First-principles data

Formula & Symmetry & System & Functional & Remark & Result \\
\hline
gadolinium nickel borocarbide & I4/mmm & - & DFT (PBEsol) & - & resistivity at 300 K (a) 21 μΩ cm; resistivity at 300 K (c) 32 μΩ cm \\
LaSeCl & Pnma & at 600 K & r²SCAN+rVV10 & - & cubic forces at classical thermal displacements percent of harmonic 23; four phonon percent of heat carrying phonons scattering 12; tunnelling percent of conductivity 15 \\
CdMg2SeS2 & Cmc21 & - & r²SCAN and r²SCAN+rVV10 & signs depend on the cell's orientation & ions' part of the Pockels coefficient (r42) 0.11 pm/V; ions' part of the Pockels coefficient (r23) 0.03 pm/V; ions' part of the Pockels coefficient (r33) 0.38 pm/V; ions' part of the Pockels coefficient (r51) -0.05 pm/V; ions' part of the Pockels coefficient (r13) -0.10 pm/V \\
MgBaH4 & Cmcm & conduction-band electrons & HSE06+SOC & - & Seebeck coefficient at 300 K (doping 1e+18 per cm³) -516 μV/K; Seebeck coefficient at 300 K (doping 1e+19 per cm³) -321 μV/K; Seebeck coefficient at 300 K (doping 1e+20 per cm³) -145 μV/K; Seebeck coefficient at 300 K (doping 1e+21 per cm³) -58 μV/K \\
HfSiTe & P4/nmm & - & HSE06+SOC & - & undoped carriers of each sign (300 K) 8.8e+20 per cm³; undoped carriers of each sign (600 K) 9.1e+20 per cm³; undoped carriers of each sign (900 K) 9.5e+20 per cm³ \\
Lu3AlO6 & Cmc21 & - & r2SCAN meta-GGA & - & largest Pockels coefficient 1.14 pm/V; largest n3r 8.42 pm/V; largest n3r over the permittivity along the field 0.64 pm/V \\
orthorhombic yttrium(III) fluoride & Pnma & positive charge carriers (holes) & r²SCAN+SOC & The holes are so heavy that they may hop rather than move in bands, which the calculation assumes & Seebeck coefficient at 600 K (doping 1e+18 per cm³) 886 μV/K; Seebeck coefficient at 600 K (doping 1e+19 per cm³) 687 μV/K; Seebeck coefficient at 600 K (doping 1e+20 per cm³) 489 μV/K; Seebeck coefficient at 600 K (doping 1e+21 per cm³) 290 μV/K \\
Sr3Ba3As4P2 & P-62m & - & r²SCAN and r²SCAN+rVV10 & signs depend on the cell's orientation & ions' part of the Pockels coefficient (r11) 0.86 pm/V \\
Ge2TeSe & R-3m & positive charge carriers (holes) & HSE06+SOC & - & highest power factor over relaxation time (300 K) 56 ×10¹⁰ W/(m K² s); highest power factor over relaxation time (600 K) 130 ×10¹⁰ W/(m K² s); highest power factor over relaxation time (900 K) 200 ×10¹⁰ W/(m K² s) \\
HgTlAsS3 & Cmce & positive charge carriers (holes) & r²SCAN+SOC & - & highest power factor over relaxation time (300 K) 9.2 ×10¹⁰ W/(m K² s); highest power factor over relaxation time (600 K) 21 ×10¹⁰ W/(m K² s); highest power factor over relaxation time (900 K) 29 ×10¹⁰ W/(m K² s) \\
arsenopyrite-type FeAsTe & - & at T = 300 K & r2SCAN meta-GGA & - & frequency below which heat is carried (50%) 73 cm-1; frequency below which heat is carried (90%) 135 cm-1 \\
Bi2S3 & R-3m & electrons & HSE06+SOC & - & Seebeck coefficient at 600 K (doping 1e+18 per cm³) -432 μV/K; Seebeck coefficient at 600 K (doping 1e+19 per cm³) -246 μV/K; Seebeck coefficient at 600 K (doping 1e+20 per cm³) -98 μV/K \\